With LDA, we obtain for polar Pca2₁ HfO$_2$ containing Al on 6.25% of cation sites together with compensating O-site vacancies on 1.56% of O sites ((111) film at -1% biaxial strain, one quasi-random Hf30Al2O63 cell, single domain, axis 1 the long one and 3 along the polarization as counted from fluorite) (remark: not checked against measurements) an elastic constant C44 of 81 GPa, an elastic constant C55 of 75 GPa and an elastic constant C66 of 115 GPa.
With r2SCAN on r2SCAN+rVV10 geometries, we obtain for a surface Si atom (bonded to 3 Co and Si, and to N of the adsorbate; 0.1 Å above the adsorbate-free surface's top heavy atom) beside intact adsorbed HfCp(NMe2)3 on adsorbate-free CoSi$_2$(111) cut to expose an intact Si-Co-Si sandwich layer (coverage 0.91 per nm²) a Bader charge of Si (ground state) of 0.93 e and a Bader charge of Si (with the core hole, counting its charge) of 0.06 e.
With PBEsol + Boltzmann transport, we obtain for YNi$_4$B in No. 191 (remark: the same calculation in r2SCAN missed its lab check) a phonon-limited resistivity at 673 K (along a) of 70.9 μΩ cm, a phonon-limited resistivity at 673 K (along c) of 24.6 μΩ cm and a phonon-limited resistivity at 673 K (averaged over directions) of 43.6 μΩ cm.
Calculations on As on N's site at the I2 stacking fault on (0001) in AlN in P63mc (charge 0) with PBEsol on r2SCAN geometries (remark: not checked against measurements) yield a segregation energy (on the site nearest the fault plane, negative if bound) of -0.294 eV.
With ωB97M-V//ωB97X-D3(BJ), we obtain for the dissociation of RuBr$_2$⁻ into RuBr and Br⁻ in the gas phase (remark: not checked against measurements) a dissociation energy at 0 K of 2.76 eV.
Calculations on a C atom (bonded to 3 H and N; C-N 1.47 Å; one of 5 alike) of intact adsorbed ZrCp(NMe2)3 on amorphous InGaZnO4 with 6.9 OH per nm² (coverage 0.86 per nm²) with HSE06 ΔSCF on r2SCAN+rVV10 geometries (remark: not checked against measurements; one small patch, and a learned potential made the glass; the surface is metastable, as it has a lower form; at best metastable, as a reacted form is lower) yield a core-level C 1s binding-energy shift (relative to C bonded to 3 H and N in gaseous ZrCp(NMe2)3) of -0.28 eV.
Calculations on the band of the umbrella of CH3 bonded to C (mixed with the wag of CH2 bonded to C and N; 3 modes per cell) at the reacting site after the step O-H* + Hf(NEtMe)4 → O-Hf(NEtMe)3* + HNEtMe on amorphous SiO2 with 4.1 OH per nm² (1.5 nm² cell) with r2SCAN+rVV10 (remark: such values missed their lab check in r2SCAN+rVV10; one small patch, and a learned potential made the glass; the product may have lower forms) yield a harmonic wavenumber (intensity-weighted mean) of 1401 cm-1.
With transition-state theory on r2SCAN+rVV10, we obtain for the reaction [C6H6N]* + MoOF4 → F* + [C6H6N]MoOF3 at a full inhibitor layer of aniline (bound by aniline + OH* → C6H6N* + H2O; 4.5 per nm²), less one molecule per cell, on amorphous Al$_2$O$_3$ surface with an OH density of 7.2 nm⁻² (1.11 nm² cell, gas at 10 Pa) (remark: not checked against measurements; from a constrained structure, not a true saddle; in the adsorbed product the ligand only bridges to the surface; its electronic state is in doubt; one patch of a glass that a learned potential made; the slab has a lower form; with estimated vibrations) a log10 of the reverse rate constant in s⁻¹ (400 °C) of 11.2.
Calculations on Al–Ge co-doped polar o-phase ZrO$_2$ (Pca2_1) with Al on 6.25% and Ge on 3.12% of cation sites, compensated by vacancies on 1.56% of O sites (stress-free, one quasi-random Zr29Al2GeO63 cell, lowest unconstrained path found for polarization reversal in 32 formula units) with HSE06 on r2SCAN+rVV10 geometries (remark: the polar phase is strongly distorted) yield a calculated band gap (at the transition state) of 4.78 eV.
Calculations on Hf(OEt)4 adsorbed on bare Cu(111) (coverage 0.67 per nm², intact) with r2SCAN+rVV10 yield a net Bader charge on the adsorbate of -0.08 e and a work function change on adsorption of -0.68 eV.
With r2SCAN+rVV10, we obtain for the reaction Si-CH3 + HF → Si-F + CH4 of one molecule with one Si-CH3 bond in organosilicate glass (SiCOH) with CH3/Si = 2/3 (Si$_{27}$C$_{18}$O$_{45}$H$_{54}$ model) (at one 1.83 Å bond picked for a low transition state, with the attacked Si bonded to 3 O and 1 C, and the leaving C to 3 H and 1 Si at angles of 110°, 111° and 113° to the bond) (remark: the glass is a bond-switching model) a zero-point correction to the energy of the molecule beside the bond before it reacts (relative to the free gas and the empty glass) of 0.08 eV, a zero-point correction to the transition-state energy (relative to the free gas and the empty glass) of -0.03 eV and a zero-point correction to the reaction energy (from the free gas and the empty glass, with the by-product removed to the gas) of 0.04 eV.
With rev-vdW-DF2//r2SCAN+rVV10, we obtain for the reaction B2H6(g) → BH3* + BH3(g) (dissociative adsorption) at the two atoms of one dimer (bare Si and bare Si) on Si(001)-(2×1):H with one Ga atom immediately below the reaction site, which is itself not part of the H coverage (2.36 nm² cell) (remark: not checked against measurements) an adsorption energy before reaction (negative if bound) of -0.26 eV, a reaction energy (from the separated reactants to the separated products) of 1.11 eV and a reaction energy (from the separated reactants to the separated products, at the best site found) of 0.37 eV.
With r2SCAN+rVV10//rev-vdW-DF2, we obtain for the reaction Ti(CH3CH(CH3)O)(CH3C(CH3)O)* → Ti(CH3CH(CH3)O)* + CH3C(CH3)O* on N/Ti-terminated TiN(100) (remark: the same calculation in rev-vdW-DF2 missed its lab check) an activation barrier from the adsorbed reactant of 2.74 eV.
Calculations on the gas-phase reaction AlH2(OEt) → AlH2 + OEt with a collision-limit estimate on ωB97M(2)//PBE0-D3(BJ) (remark: not checked against measurements) yield a log10 of an upper bound on the high-pressure rate constant in s⁻¹ (200 °C) of -35.0, a log10 of an upper bound on the high-pressure rate constant in s⁻¹ (300 °C) of -25.7 and a log10 of an upper bound on the high-pressure rate constant in s⁻¹ (400 °C) of -19.1.
Calculations on the second transition state for V–O bond cleavage in VO(OH)$_2$-OVO(OH)$_2$ (V$_2$O$_5$ cluster model) by H$_3$PO$_4$ in aqueous solution (3 further explicit waters, etchant at 1 mol/L, a path on which the metal first binds the new group; at this point: H transfer) with B3LYP-D4/C-PCM yield a V-O distance (bond to the leaving group) of 2.005 Å and a magnitude of the imaginary frequency of 878 cm-1.
Calculations on Ba-doped SrTiO$_3$ perovskite (1 Ba replacing Sr per 4 f.u.) ((111) film clamped to the lattice of SrRuO3, space group Pm, pseudocubic axes a ≤ b ≤ c, single domain at 0 K and fixed strain) with LDA (remark: the same calculation in r2SCAN+rVV10 missed its lab check; a very soft mode makes the permittivity uncertain normal to the film; functionals disagree over twofold along one direction; functionals disagree on how polar it is; for one orientation of the dopants; the cell is polar, so this may be a frozen ferroelectric's response; its symmetry isn't settled; omits the quantum motion that keeps real SrTiO3 non-polar) yield a lowest principal static permittivity of 378, a middle principal static permittivity of 550 and a highest principal static permittivity of 1900.
With HSE, we obtain for Ag on Si's site in diamond cubic Si in Fd-3m (remark: less sure for a partly filled d or f shell) a transition level above valence band (+1/0) of 0.35 eV, a transition level below conduction band (+1/0) of 0.79 eV, a transition level above valence band (0/-1) of 0.75 eV and a transition level below conduction band (0/-1) of 0.39 eV. When Si (Fd-3m) is measured, the defect level above the valence band is 0.34 eV (for Ag, donor, substitutional), the defect level below the conduction band is 0.79 eV (for Ag, donor), the defect level above the valence band is 0.34 eV (for Ag, 300 K, acceptor) and the defect level below the conduction band is 0.54 eV (for Ag, acceptor, substitutional).
Calculations on an O atom (bonded to 1 In, 1 Ga and 1 Zn; 3.56 Å from the defect) at an O vacancy holding one H (charge +1; as H on metal; the missing O was bonded to 2 Ga and 1 Zn; nearest metals Ga at 2.0 Å, Ga at 2.0 Å, Zn at 2.9 Å, Ga at 3.2 Å and Ga at 3.3 Å) in amorphous In-Ga-Zn oxide (In:Ga:Zn = 1:3:2) with LAK on r2SCAN geometries (remark: such values missed their lab check; a learned potential made the glass) yield a quadrupole coupling C_Q of ¹⁷O of 4.43 MHz.
With B3LYP-D4/C-PCM, we obtain for the fifth transition state in the aqueous cleavage of the Si-N bond of Si(NH2)F2-N(SiH3)2 (a cluster model of silicon nitride) by HF2⁻ (3 further explicit waters, etchant at 1 mol/L, associative path; at this point: 2 H transfers) a Si-N distance (bond to the leaving group) of 1.899 Å and a magnitude of the imaginary frequency of 982 cm-1.
Calculations on atomic Cl adsorbed on Ni/Si-terminated NiSi(010) (axes b < a < c) with rev-vdW-DF2 (remark: this method missed its lab check) yield an adsorption energy (negative if bound) of -3.61 eV and a formation energy (against HCl(g) and H2(g)) of -1.34 eV.
Calculations on an In atom (bonded to 6 O; 3.69 Å from the defect) at an O vacancy (charge +2; the missing O was bonded to 2 In and 1 Ga; nearest metals In at 2.3 Å, In at 2.3 Å, Ga at 2.4 Å, Zn at 2.6 Å and Zn at 3.4 Å) in a-In–Ga–Zn–O with cation ratio In:Ga:Zn = 4:2:3 with r²SCAN (remark: not checked against measurements; a learned potential made the glass; without the cell's charged background, about 0.2 eV higher per unit of positive charge; with the core hole its sign may differ) yield an initial-state In 1s binding-energy shift (relative to its element's mean in the defect-free film) of 0.23 eV and an initial-state In 1s binding-energy shift (relative to the same atom without the defect) of 0.17 eV.
With transition-state theory on r2SCAN+rVV10, we obtain for (cyclopentadienyl)tris(dimethylamido)hafnium adsorbed on a full inhibitor layer of 2,2,6,6-tetramethyl-3,5-heptanedione (enol) (bound by Hthd → C11H19O2* + ½ H2; 1.3 per nm²), less one molecule per cell, on bare W(110) surface (1.48 nm² cell) (remark: not checked against measurements; with estimated vibrations) a Arrhenius activation energy of molecular desorption (250 °C) of 2.90 eV, a log10 of the prefactor of molecular desorption in s⁻¹ (250 °C) of 24.0, a log10 of the rate constant of molecular desorption in s⁻¹ (150 °C) of -10.6, a log10 of the rate constant of molecular desorption in s⁻¹ (250 °C) of -4.0 and a log10 of the rate constant of molecular desorption in s⁻¹ (350 °C) of 0.5.
With r²SCAN, we obtain for P21/c ZrO$_2$ co-doped with 3.12% La on the cation sublattice and 1.56% Cl on the anion sublattice (stress-free, one quasi-random Zr31LaO63Cl cell) a mean static permittivity (at fixed strain) of 21.0, a lowest principal static permittivity (at fixed strain) of 17.4, a middle principal static permittivity (at fixed strain) of 21.8 and a highest principal static permittivity (at fixed strain) of 23.9.
With scalar-relativistic LDA, we obtain for an isolated pair of neutral Os and Au atoms (lowest electronic state found, relative to the separate atoms) (remark: not checked against measurements; lacks spin-orbit coupling, which matters here) an interaction energy (1.2 Å apart) of 122.4 eV, an interaction energy (1.3 Å apart) of 76.14 eV, an interaction energy (1.4 Å apart) of 47.20 eV, an interaction energy (1.5 Å apart) of 28.87 eV, an interaction energy (1.6 Å apart) of 17.10 eV and an interaction energy (1.8 Å apart) of 4.576 eV.